DFT results

1. Pu2Al3Si4 (space group Cmce): r²SCAN K$_{0}$ 88 GPa
2. Rb2CuVS4 (space group Fddd): DD-RSH-CAM with spin-orbit coupling calculated band-gap energy 3.56 eV
3. LiSiB (space group F-43m): HSE06 heat of formation -0.17 eV atom⁻¹
4. CaMg$_{2}$N$_{2}$ (space group P$\bar{3}$m1): r²SCAN calculated density 2.97 g/cm^3, decomposition energy ΔE$_{d}$ (compound minus competing phases) -47 meV/atom, cohesive energy of the solid 4.01 eV atom⁻¹
5. Cd$_{15}$Be$_{8}$AuO$_{24}$ (space group P1): r²SCAN K$_{0}$ 127 GPa
6. Ti$_{2}$Rh$_{5}$Al (space group Pbam), compare: mixture: PBEsol against the same mixture relaxed again PBEsol energy relative to the mixture of competing phases -39 meV/atom
7. KGe$_{2}$N$_{3}$ (space group Cmc2$_{1}$): the study of doping limits (r²SCAN, against HSE06's band edges) n-type doping limit (E$_{CBM}$ − E$_{F}$) 0.15 eV, Fermi-level limit for hole doping, measured upward from the top of the valence band 0.72 eV
8. MnCo$_{7}$Si$_{16}$ (space group Fm$\bar{3}$m), spin polarisation off: r²SCAN atomic volume 12.6 Å^3/atom
9. Co$_{2}$Al$_{5}$ (space group P6$_{3}$/mmc), (11$\bar{2}$0) surface: RPBE energy of hydrogen adsorption with the revised Perdew–Burke–Ernzerhof (RPBE) functional -0.25 eV
10. RhCuAl$_{2}$ (space group Fm$\bar{3}$m), (110) surface, slab: large: RPBE energy of oxygen adsorption with the revised Perdew–Burke–Ernzerhof (RPBE) functional -0.694 eV
11. Sr$_{6}$YGa(BO$_{3}$)$_{6}$ (space group R$\bar{3}$): r²SCANh heat of formation -3.07 eV atom⁻¹
12. HfNbC2 (space group C2/m): r²SCAN magnetization M 0.00 μB per atom
13. Ba$_{2}$Mg$_{17}$ (space group R$\bar{3}$m): r²SCAN shear modulus 22 GPa, tensile modulus 55 GPa
14. Ag₂HgSnTe₃S (space group No. 8), (010) surface plane, sites: 1: the study of adsorption in the RPA (on RPBE's orbitals and r²SCAN's structures) CO adsorption energy (RPA) -0.01 eV
15. La$_{7}$InAl$_{7}$SbO$_{24}$ (space group P1): r²SCANh lowest zone-center optical phonon frequency 65 cm⁻¹, highest zone-centre vibrational wavenumber excluding the longitudinal-optical (LO) shift 807 cm⁻¹
16. Ag$_{4}$CdGe$_{2}$S$_{7}$ (space group Cc), $\mathrm{V_{Cd}}$[0]: r²SCAN change in net spin moment caused by a single vacancy 0.00 Bohr magnetons
17. MnPt3 (space group I4/mmm): r²SCAN largest atomic magnetic moment 4.02 Bohr magnetons, saturation magnetization 0.00 T, unsigned degree of spin polarisation at E$_{F}$ 0.00 %, FM stabilisation energy against the most favourable competing order -90 meV per magnetic atom [experiment: MnPt3 (AuCu3 type, Pm-3m): saturation magnetisation = 0.5 T (293 K); MnPt3 (Cu3Au type, Pm-3m): ordered moment = 3.64 μB (for Mn)]
18. Bi$_{3}$Nb$_{12}$ReO$_{36}$ (space group P1), (100) surface: r²SCAN surface energy 0.72 J/m2
19. Te$_{2}$O$_{5}$ (space group P2$_{1}$): r²SCAN+rVV10 splitting between the lowest and next conduction bands at the conduction band minimum 2.18 eV, minimum energy spacing between the highest and second-highest valence bands near the band edge 0.20 eV, m$_{h}$* along the lightest direction 2.15 m_e, maximum eigenvalue of the hole effective-mass tensor 6.61 m_e, magnitude of the exchange splitting of the valence band edge 0.00 eV, VB1–VB2 splitting at the VBM 0.53 eV
20. CaSc2O (space group R-3m): r²SCAN magnetization M 0.00 μB per atom
21. Mg$_{2}$CdSeS$_{2}$ (space group Cmc2$_{1}$): r²SCAN shear modulus 18 GPa, tensile modulus 50 GPa
22. Co$_{2}$P$_{2}$O$_{7}$ (space group P2$_{1}$/c): HSE06 calculated band-gap energy 4.94 eV
23. Ca$_{5}$InAl$_{5}$ (space group P$\bar{6}$m2): r²SCAN atomic volume 25.5 Å^3/atom
24. Hf$_{3}$Zn$_{3}$O (space group Fd$\bar{3}$m): r²SCAN+rVV10 atomic volume 15.1 Å^3/atom